Computed values

Ni2TiMg (P4/mmm); r²SCAN; states at the Fermi level per eV per atom of its element (Ti 3d) 0.92; states at the Fermi level per eV per atom of its element (Ni 3d) 0.57
AlZn2Sr5 (I4/mcm); r²SCAN; states at the Fermi level per eV per atom of its element (Sr 4d) 0.55; states at the Fermi level per eV per atom of its element (Zn 3d) 0.005; states at the Fermi level per eV per atom of its element (Al 3p) 0.54